Crystal & Symmetry & Theory & E$_f$ [eV per atom] \\
\hline
Ni$_2$CoTiSb$_4$ & P3m1 & r²SCAN+rVV10 & -0.35 \\
Ga$_3$Co$_2$ & P4/mmm & r2SCAN & -0.13 \\